- amorphous-phase InGaZnO4, O atom (bonded to 1 In, 1 Ga and 1 Zn at 1.82 to 2.13 Å), defect-free, melt-quenched sample 4: r2SCAN meta-GGA (remark: such values missed their lab check; a learned potential made the glass) electric quadrupole coupling constant C_Q of the O-17 nucleus 5.10 MHz, electric field gradient asymmetry parameter 0.80